Calculated properties

When a neutral zirconium-on-tin antisite defect (Zr_Sn) (site 1 of 2) in HfZrSn₂O₈ (space group Pm) (24-atom supercell) is calculated with HSE06@PBE, the computed maximum bandgap in the neighbourhood of the Fermi energy is 4.914 eV and the computed E_gap (HOMO-LUMO) is 4.914 eV.